DFT results

[DFT-PBEsol] ThAg₂ (P6/mmm): logarithmic average phonon frequency ω_log = 8.2 meV, λ × mean-squared phonon energy = 28 meV²